DFT results

At the HSE06 on r2SCAN geometries level, an O atom (bonded to 3 In and 1 Ga at 1.93 to 2.43 Å) in amorphous InGaZnO4 of low density (5.53 g/cm³) (defect-free, quenched sample 4) (remark: such values missed their lab check; a learned potential made the glass) shows a ¹⁷O NMR quadrupolar coupling parameter C_Q of 2.96 MHz.